First-principles data

crystal & space group & case & method & remark & result \\
\hline
amorphous In-Zn mixed oxide with a molar In-to-Zn ratio of 1:5 & - & O atom (bonded to 4 Zn; to 5 Zn without the defect; 3.04 Å from the defect) at an O vacancy holding one H (charge -1; as H on metal; the missing O was bonded to 4 Zn; nearest metals Zn at 1.8 Å, Zn at 1.9 Å, Zn at 2.2 Å, Zn at 2.8 Å and Zn at 3.4 Å) & DFT-r2SCAN & such values missed their lab check; a learned potential made the glass; it may ionize in a larger cell; metals trap two of the electrons, and in HSE06 such forms are almost never as stable as charge +1; the sign means little, as η is near 1 & C_Q(¹⁷O) -3.14 MHz; electric-field-gradient (EFG) asymmetry η 0.90 \\
*RuH(PF$_{3}$)$_{2}$ → *Ru(PF$_{3}$)$_{2}$ + *H on RuAl(100) (Al-terminated) & - & - & rev-vdW-DF2 & this method puts whole depositions too far uphill & ΔE$_{r}$ (each adsorbed species calculated separately) 0.35 eV \\
amorphous SiO$_{2}$ bearing 4.1 silicon-bound CH$_{3}$ groups per square nanometer & - & C atom (in a molecule with no bond to the surface; bonded to N and 2 C; C-N 1.36 Å, C-C 1.39 to 1.41 Å) of intact adsorbed benzotriazole, coverage 0.69 per nm² & HSE06 ΔSCF on r²SCAN+rVV10 geometries & not checked against measurements; one small patch, and a learned potential made the glass & core-level C 1s binding-energy shift (relative to C bonded to N and 2 C in gaseous benzotriazole, 1.36, 1.39 and 1.41 Å from its heavy neighbours) -1.33 eV \\
HfCp2Cl2 adsorbed on Si(100)-(2×1), with one OH and one H on each dimer, and every OH on the same side of the row & - & coverage 0.85 per nm², intact & HSE06-D3//r²SCAN+rVV10 & not checked against measurements & energy of adsorption, negative when adsorption is favorable -0.98 eV \\
the gas-phase ion-pair formation e⁻ + La(tBu)Cl2 → LaCl2⁻ + tBu⁺ + e⁻ & - & - & ωB97M-V//ωB97X-D3(BJ) & not checked against measurements & thermochemical threshold at 0 K 7.92 eV \\
gas-phase dissociative electron attachment e⁻ + Al(vinyl)3 → Al(vinyl)2 + C2H3⁻ & - & - & B2GP-PLYP-D3(BJ)//ωB97X-D3(BJ) & not checked against measurements & thermochemical threshold at 0 K 3.32 eV \\
V_O defect in amorphous In-Zn oxide, In/Zn = 1/3 & - & Fermi level at the conduction band minimum, against ½O2 & DFT-r2SCAN & a learned potential made the glass; not checked against measurements; some of its traps are shallow in r2SCAN, and may ionise in a larger cell & σ(E$_{f}$) over sites, q = 0 0.34 eV \\
the aqueous cleavage of the Ge-Si bond of Ge(SiH3)(OH)2-SiH3 (a cluster model of SiGe) by F⁻ & - & 1 further explicit water, etchant at 1 mol/L, associative path & ωB97M-V/SMD//B3LYP-D4 & this method missed its lab check; with so few waters the separated reactants lie too high, so the etchant seems too reactive & electronic energy of the reactant complex relative to the isolated reactants -53.1 kJ/mol; ΔE‡_el (separated reactants → TS1, Ge-F bond formation) -41.3 kJ/mol; electronic energy ΔE of the first intermediate (an adduct) with the separated reactants as zero -50.9 kJ/mol; electronic energy change from the isolated reactants to transition state 2 (Ge-Si bond dissociation) 33.6 kJ/mol; E$_{el}$(INT2, bond cleaved, new group on the center) − E$_{el}$(separated reactants) 40.0 kJ/mol; ΔE(TS3, H transfer) relative to isolated reactants 57.9 kJ/mol \\
aluminum adatom on the L1_2-type Al$_{3}$Lu(100) face terminated by both aluminum and lutetium & - & ideal cut, lowest-energy termination & RPBE + transition-state theory with r²SCAN vibrations & the same calculation in r2SCAN missed its lab check on pure metals' adatoms & base-10 logarithm of the defect diffusion coefficient (cm²/s) at 300 °C -4.4; log10(δD_s / cm³ s⁻¹) at 100 °C, stoichiometric crystal -24.5; log10(δD_s / cm³ s⁻¹) at 300 °C, stoichiometric crystal -19.4; log10(δD_s / cm³ s⁻¹) at 400 °C, stoichiometric crystal -18.0 \\
cleavage of the Si–Si bond in the Si cluster model Si(SiH$_{3}$)F$_{2}$-SiH$_{3}$ by HCl in water & - & 3 further explicit waters, etchant at 1 mol/L, its parts already together, associative path & LC-ωPBE-D3(BJ)/SMD//B3LYP-D4 & this method missed its lab check & Gibbs energy change ΔG for forming the prereaction complex from the separated reactants at 25 °C 12.9 kJ/mol; Gibbs energy of the addition intermediate at 25 °C measured from the isolated reactants 24.4 kJ/mol; G(TS2) − G(separated reactants) for Si–Si breaking with 2 H transfers at 25 °C 125.2 kJ/mol; product-complex free energy at 25 °C, referenced to the free reactants -62.2 kJ/mol \\
monoclinic ZrO2 & P21/c & interstitial N, charge -2, spin 1/2, about C1 symmetry, nucleus: Zr with 7 O at 2.10 to 2.44 Å and 1 N at 2.17 Å, 2.17 Å from the atom with the most spin & DFT-HSE06 & this charge is never the stable one; the isotropic part is numerically unsure by about 3 MHz; the isotropic part lacks core polarization & a$_{iso}$(⁹¹Zr) 7.21 MHz \\
N_O defect in a-In-Zn-O (In/Zn = 1/2) & - & at an O site originally bonded to Zn at 1.95 Å, Zn at 1.98 Å, In at 2.17 Å, In at 2.28 Å & HISS & a learned potential made the glass; not checked against measurements, and a related check on crystals missed; one site in one model & O-vacancy filling reaction energy vs. ½N$_{2}$ (q$_{empty}$ = 0, q$_{filled}$ = -1, E$_{F}$ at CBM, favorable below zero) 0.91 eV; O-vacancy filling reaction energy vs. ½N$_{2}$ (q$_{empty}$ = +2, q$_{filled}$ = -1, E$_{F}$ at CBM, favorable below zero) 2.38 eV \\
monoclinic Al$_{7}$BN$_{8}$ & Cm & C dopant on a B site, an ordered alloy & DD-RSH-CAM & this method missed its lab check & max. stable charge state q 1 e; minimum stable charge state -1 e \\
amorphous Ga-Zn mixed oxide with a molar Ga-to-Zn ratio of 1:2 & - & Ga atom (with a share of the trapped electrons; neighbours O at 1.89, 1.94 and 1.97 Å; nearest metal Zn at 2.36 Å; 2.51 Å from the defect) at interstitial H (charge -1; as a hydroxyl; nearest metals Ga at 2.3 Å, Ga at 2.5 Å, Ga at 2.6 Å, Zn at 3.1 Å and Zn at 3.1 Å) & DFT-r2SCAN & a learned potential made the glass; metals trap two of the electrons, and in HSE06 such forms are almost never as stable as charge +1 & additional s electron count in the atom's sphere compared with its defect-free value 0.12 \\
surface reaction Si$_{3}$H$_{8}$* + Cl* → SiH$_{3}$SiH$_{2}$SiH$_{2}$* + HCl* on the Si-terminated (111) surface of C54 TiSi$_{2}$ & - & - & RPBE//rev-vdW-DF2 & not checked against measurements & ΔE$_{r}$ (each adsorbed species calculated separately) 0.50 eV \\
polar orthorhombic (Pca21) Hf0.5Zr0.5O2 with S on 6.25% of the anion sites & - & stress-free, one quasi-random Hf16Zr16O60S4 cell, single domain, axis 1 the long one and 3 along the polarization as counted from fluorite & DFT-HSE06 & not checked against measurements & C$_{44}$ 56 GPa; C$_{55}$ 80 GPa; C$_{66}$ 124 GPa \\
anatase cell of 8 TiO$_{2}$ units in which aluminum replaces 1 of the titanium atoms and chlorine replaces 1 of the oxygen atoms & - & lowest arrangement found, stress-free, space group P1 & r²SCAN+rVV10 & not checked against measurements & O weight at the valence band maximum (VBM) 0.88; Cl weight at the valence band maximum (VBM) 0.08; Ti weight at the conduction band minimum (CBM) 0.96 \\
Ti5Si3 & P63/mcm & 0.2 at.% excess Ti & RPBE + transition-state theory with r²SCAN vibrations & the same calculation in r2SCAN missed its lab check on diffusion in compounds; a lower path may exist & E$_{a}$ of Si net-transport diffusivity (not tracer) at 300 °C, ⊥ c 3.97 eV; base-10 logarithm of the in-plane (basal) diffusion coefficient of Si for net transport rather than tracer motion, in cm²/s, at 100 °C -56.6; base-10 logarithm of the in-plane (basal) diffusion coefficient of Si for net transport rather than tracer motion, in cm²/s, at 300 °C -37.8; base-10 logarithm of the in-plane (basal) diffusion coefficient of Si for net transport rather than tracer motion, in cm²/s, at 400 °C -32.7 \\
reaction SiN* → N* + Si* on Ru/Si-terminated CsCl-type RuSi(110) & - & - & r²SCAN+rVV10//rev-vdW-DF2 & the same calculation in rev-vdW-DF2 missed its lab check; the saddle has no imaginary mode on a rigid slab & transition-state energy relative to the adsorbed reactant 1.29 eV \\
CH$_{3}$NCH$_{2}$ on Mo/N-terminated β-Mo$_{2}$N(001) & - & - & detailed balance with unit sticking on RPBE//rev-vdW-DF2 & the same calculation in rev-vdW-DF2 missed its lab check on binding energies & log10 k$_{des}$ (s⁻¹) at 200 °C 4.6; log10 k$_{des}$ (s⁻¹) at 300 °C 6.9; log10 k$_{des}$ (s⁻¹) at 400 °C 8.5 \\
H at an interstitial site near the interface between (1$\bar{1}$00)-oriented 4H-SiC and its SiO$_{2}$ overlayer & - & 2.0 Å into the 4H-SiC from interface 1, bonded to 1 C + 1 Si at charge +1, bonded to 1 C at charge -1 & DFT-HSE06 & one site in one model; shallow levels aren't counted & stable charge state q at E$_{F}$ = E$_{V}$ (4H-SiC) 1 e; q at E$_{F}$ = E$_{CBM}$ (4H-SiC) -1 e \\
amorphous Al2O3 on amorphous InGaZn4O7 & - & In atom (bonded to 5 O at 2.04 to 2.40 Å; 6.6 Å into the amorphous InGaZn4O7 from the interface) in a stack & HSE06 ΔSCF & atoms' shifts narrowly missed their lab check; one small model of the interface & In 3d BE shift (reference: mean peak position inside the amorphous InGaZn$_{4}$O$_{7}$ film) 0.07 eV \\
free-standing Hf$_{0.5}$Zr$_{0.5}$O$_{2}$ slab (parent phase: polar orthorhombic Pca21, orientation: (100), cation layers: 2) & - & polar axis c, Hf and Zr in alternate planes, with 2 H2O taken up on each face per 26 Å² cell & one-shot HSE06 on r²SCAN+rVV10 orbitals and geometries & this method missed its lab check; sensitive to the arrangement of H; the k-mesh can miss a band edge & ionization energy (IE) from the bulk VBM at the face with positive polarization charge 6.77 eV; ionisation energy I from bulk E$_{v}$ at the surface with negative bound charge 6.94 eV \\
isolated neutral Sc–Kr atom pair & - & lowest electronic state found, relative to the separate atoms & scalar-relativistic Hartree-Fock & not checked against measurements & interatomic potential at 2 Å 5.029 eV; interatomic potential at 2.2 Å 2.766 eV; interatomic potential at 2.4 Å 1.641 eV; interatomic potential at 2.6 Å 1.054 eV; interatomic potential at 2.8 Å 0.726 eV; interatomic potential at 3 Å 0.524 eV \\